{"compound": "α-quartz O2Si", "system": "Si self-interstitial, charge +1, spin 1/2, about C1 symmetry, nucleus: O with 2 Si at 1.59 to 1.60 Å, part of the defect, 3.18 Å from the atom with the most spin", "method": "HSE06", "remark": "the state is in doubt", "¹⁷O hyperfine coupling (Axx + Ayy + Azz)/3 [MHz]": -6.61, "¹⁷O axial hyperfine parameter b with A∥ = a + 2b [MHz]": -2.65, "CQ(¹⁷O) [MHz]": -4.85, "asymmetry parameter of the electric-field-gradient (EFG) tensor": 0.16, "spin-up minus spin-down electron count in the atom's Voronoi cell [electrons]": 0.012, "site-projected net spin of s character (PAW sphere) [electrons]": 0.001}
{"compound": "monoclinic HfO2", "space_group": "P21/c", "system": "interstitial O next to interstitial O, charge -1, spin 1/2, about C1 symmetry, nucleus: O with 3 Hf at 2.03 to 2.11 Å and 1 O at 2.27 Å, 2.27 Å from the atom with the most spin", "method": "HSE06", "remark": "this charge is never the stable one", "¹⁷O hyperfine coupling (Axx + Ayy + Azz)/3 [MHz]": -2.67, "¹⁷O axial hyperfine parameter b with A∥ = a + 2b [MHz]": -4.38, "CQ(¹⁷O) [MHz]": 2.22, "asymmetry parameter of the electric-field-gradient (EFG) tensor": 0.52, "spin-up minus spin-down electron count in the atom's Voronoi cell [electrons]": 0.022, "site-projected net spin of s character (PAW sphere) [electrons]": 0.001}